ordered Hg₀.₅Mg₀.₅S (P3m1, trigonal), +1% uniaxial strain parallel to [0001] / AM05 / calculated band gap 0.73 eV
TiMoSe4 (P-6m2), -1.5% uniaxial strain along [0001] / r2SCAN meta-GGA / calculated band gap 0.00 eV
BaPbZr₂O₆ (Pmm2, orthorhombic), (001) biaxial strain, ε = +2% / LAK / calculated band gap 3.78 eV
Al₆S₇ (P2₁/m, monoclinic), in the Al₆Se₇ lattice / DFT-LDA / calculated band gap 0.62 eV